Computed values

H_i defect in amorphous Ga-Sn oxide, cation ratio Ga:Sn = 1:1 by hybrid DFT (HSE06) (remark: a learned potential made the glass; not checked against measurements; only 5 of 12 sites gave a value) -> σ(Em,min) over sites, metal-bound H → OH, q = -1 0.24 eV